HSE06 hybrid DFT run on LiBC4O8 (Pnma, orthorhombic) finished: calculated electronic band gap = 5.27 eV